DFT results

- a-InGaZnO4, Ga atom (bonded to 4 O; 3.67 Å from the defect) at an O vacancy holding one H (charge -1; as H on metal; the missing O was bonded to 1 In, 1 Ga and 1 Zn; nearest metals In at 1.6 Å, Ga at 1.7 Å, Zn at 2.5 Å, Zn at 2.7 Å and Ga at 3.7 Å): r²SCAN (remark: such values missed their lab check; a learned potential made the glass; metals trap two of the electrons, and in HSE06 such forms are almost never as stable as charge +1) nuclear quadrupole coupling constant C_Q of ⁷¹Ga -13.2 MHz, asymmetry parameter η of the electric field gradient tensor 0.68